[DFT-r2SCAN] amorphous InGaZnO4 (cooled at 270 K/ps), In atom (neighbours O at 2.10, 2.12, 2.14 and 2.14 Å; nearest metal In at 3.13 Å; 2.18 Å from the defect) with the most spin in its sphere at an O vacancy (charge +1; the missing O was bonded to 2 In, 1 Ga and 1 Zn; nearest metals Ga at 1.9 Å, Zn at 2.0 Å, In at 2.2 Å, In at 2.3 Å and Ga at 3.7 Å) (remark: not checked against measurements; a learned potential made the glass; it may ionize in a larger cell; this method's Ga and In couplings were 30 to 70% too small in two measured radicals; the isotropic part lacks core polarization; this form is never the stable one in HSE06): A_iso(¹¹⁵In) = 1457 MHz, A_min(¹¹⁵In) (hyperfine principal value of smallest magnitude) = 1434 MHz, A_mid(¹¹⁵In) (hyperfine principal value of intermediate magnitude) = 1435 MHz, largest-magnitude eigenvalue of the In-115 hyperfine matrix = 1501 MHz